Simulation summary

Formula & Space group & Functional & Result \\
\hline
monoclinic Fe2 Ir1 Rh6 & No. 12 & r2SCAN & elastic tensor component C46 -3.1 GPa \\
monoclinic C10H11MnO3 & No. 11 & r²SCAN+rVV10 & elastic tensor component C11 20.1 GPa; elastic tensor component C12 10.5 GPa; elastic tensor component C13 9.0 GPa; elastic tensor component C22 21.6 GPa; elastic tensor component C23 3.7 GPa; elastic tensor component C33 22.6 GPa \\
triclinic C14H11N5 & No. 2 & r²SCAN+rVV10 & elastic tensor component C11 28.5 GPa; elastic tensor component C12 10.8 GPa; elastic tensor component C13 9.3 GPa; elastic tensor component C22 15.6 GPa; elastic tensor component C23 11.7 GPa; elastic tensor component C33 28.8 GPa \\
BaAu2SnSe3S & P1 & r²SCAN+rVV10 & elastic tensor component C44 14.8 GPa; elastic tensor component C55 17.1 GPa; elastic tensor component C66 7.4 GPa; elastic tensor component C14 1.5 GPa; elastic tensor component C15 7.3 GPa; elastic tensor component C16 -2.6 GPa \\
thortveitite-type Mg2As2O7 & - & r2SCAN & elastic tensor component C46 -0.6 GPa \\
Ti3AlCN MAX phase & No. 164 & r2SCAN & elastic tensor component C11 366 GPa; elastic tensor component C12 73.9 GPa; elastic tensor component C13 98.5 GPa; elastic tensor component C33 324 GPa; elastic tensor component C44 139 GPa; elastic tensor component C14 2.8 GPa \\
monoclinic Si1 Sr2 Zn2 & No. 12 & r2SCAN & elastic tensor component C44 33.7 GPa; elastic tensor component C55 20.0 GPa; elastic tensor component C66 27.3 GPa; elastic tensor component C15 -8.3 GPa; elastic tensor component C25 5.7 GPa; elastic tensor component C35 -8.6 GPa \\
C20H30Cl2O2P2Pt & P-1 & r²SCAN+rVV10 & elastic tensor component C45 1.2 GPa; elastic tensor component C46 1.0 GPa; elastic tensor component C56 1.2 GPa \\